Simulation summary

tetragonal Ag5O4PTe in P4/nmm by HSEsol+SOC => calculated band gap 1.36 eV